Computed values

4H-silicon carbide [No. 186], complex formed by a boron atom occupying a carbon lattice site and a vanadium atom occupying a silicon lattice site, 4H polytype, charge -1, spin 1/2, on the quasi-cubic site of C and the quasi-cubic site of Si, about Cs symmetry, nucleus: C with 3 Si at 1.85 to 1.87 Å and 1 V at 1.97 Å, 1.97 Å from the atom with the most spin | HSE06 hybrid DFT (remark: a mean over unlike nuclei or directions; sensitive to the k-mesh) | carbon-13 contact hyperfine coupling -19.3 MHz | ¹³C anisotropic hyperfine parameter b (A∥ = a + 2b) -0.89 MHz | local spin population from Voronoi analysis -0.012 electrons | s-projected spin magnetization within the atom's PAW sphere -0.003 electrons | site-projected net spin of p character (PAW sphere) -0.018 electrons
cubic diamond (carbon), Mg_{C}-O_{C} pair, charge +1, spin 3/2, about Cs symmetry, nucleus: C with 4 C at 1.52 to 1.55 Å, 5.38 Å from the atom with the most spin, mean of 2 alike | DD-PBE0 on HSE06 geometries (remark: the ground state is unsure) | carbon-13 contact hyperfine coupling 9.04 MHz | ¹³C anisotropic hyperfine parameter b (A∥ = a + 2b) 1.76 MHz | local spin population from Voronoi analysis 0.038 electrons